DFT results

bare Mo(110), reaction [C4H11O3Si]H* + MoCl5 → [C4H11O3Si]MoCl4* + HCl at a full inhibitor layer of butyltrihydroxysilane (bound by Si(nBu)(OH)3 → SiC4H11O3* + ½ H2; 5.2 per nm²), 1.54 nm² cell, gas at 10 Pa by transition-state theory on rev-vdW-DF2//r2SCAN+rVV10 (remark: not checked against measurements; an unconfirmed saddle; each molecule is taken to wait as the bound ion; the reference layer relaxed to a lower form; with estimated vibrations) → log10 γ (γ = reaction probability per collision) at 400 °C -8.2
OH-terminated disordered RuO₂ layer on Ru(0001) at 3.8 OH/nm², modelling native ruthenium oxide, reaction O-H* + MoO2Br2 → O-MoO2Br* + HBr, lateral cell area: 1.57 nm² by RPBE//r2SCAN+rVV10 (remark: r2SCAN+rVV10 missed its lab check on barriers; includes a change of the surface's moments; its electronic state is in doubt; one patch of a glass that a learned potential made; the adsorbed molecule has a nearly broken bond) → Ea from the adsorbed state 0.90 eV
clean (111) facet of Cu, reaction Ru(EtCp)2 → C14H17Ru* + H* (by C-H scission; Ru(EtCp)2 = bis(ethylcyclopentadienyl)ruthenium) at a full inhibitor layer of imidazole (bound by imidazole → C3H3N2* + ½ H2; 6.1 per nm²), less one molecule per cell,, lateral cell area: 1.48 nm² by r2SCAN+rVV10 (remark: not checked against measurements) → TS energy relative to separated reactants 1.44 eV, Ea from the adsorbed state 2.23 eV, increase in TS energy caused by the inhibitor, relative to the uninhibited surface, each at its best site 1.48 eV, E(adsorbed products) − E(separated reactants) 0.36 eV
bare TiN(100), reaction [C6H6N]* + WOCl4 → Cl* + [C6H6N]WOCl3 at a full inhibitor layer of aniline (bound by aniline → C6H6N* + ½ H2; 4.5 per nm²), 1.78 nm² cell, gas at 10 Pa by transition-state theory on r2SCAN+rVV10 (remark: not checked against measurements; in the adsorbed product the ligand only bridges to the surface; other bonds change too; with estimated vibrations) → Arrhenius activation energy for desorption of the gaseous product at 400 °C 0.95 eV, log10 of the pre-exponential factor for product desorption in s⁻¹ at 400 °C 19.7, log10[k_des(product) (s⁻¹)] at 400 °C 12.6